DFT results

Q: What does r2SCAN meta-GGA give for an O atom (bonded to 3 In and 1 Zn; 2.93 Å from the defect) at interstitial H (charge -1; as a hydroxyl; nearest metals Zn at 2.6 Å, Ga at 2.7 Å, In at 2.7 Å, Zn at 2.8 Å and Ga at 2.8 Å) in amorphous InGaZnO<sub>4</sub> (a-InGaZnO<sub>4</sub>) (remark: such values missed their lab check; a learned potential made the glass; metals trap two of the electrons, and in HSE06 such forms are almost never as stable as charge +1)?
A: The NQCC C_Q for ¹⁷O is 1.57 MHz and the η (EFG) is 0.66.

Task: estimate the r2SCAN meta-GGA result for an O atom (bonded to 2 In and 1 Ga; 2.60 Å from the defect) at an O vacancy holding one H (charge -1; as H on metal; the missing O was bonded to 1 In, 1 Ga and 2 Zn; nearest metals In at 1.8 Å, Zn at 2.0 Å, Zn at 2.3 Å, Ga at 2.7 Å and Ga at 3.5 Å) in amorphous 2:1:1 indium-gallium-zinc oxide (remark: such values missed their lab check; a learned potential made the glass; it may ionize in a larger cell; metals trap two of the electrons, and in HSE06 such forms are almost never as stable as charge +1; the sign means little, as η is near 1).
Answer: NQCC C_Q for ¹⁷O -3.49 MHz and η (EFG) 0.91